Simulation summary

Within r2SCAN+rVV10, an isolated slab with 6 metal-atom layers built from bulk non-polar Pbcn Hf0.5Zr0.5O2 in the (100) orientation (indexed on a 4.9 × 5.7 × 5.2 Å cell, Hf and Zr in alternate planes, with 2 H2O taken up on each face per 30 Å² cell) (remark: not checked against measurements; the bare film is only metastable; sensitive to the arrangement of H) is found to have a change in ionisation energy from the bare film (from the bulk band edge, mean of both faces) of -0.43 eV.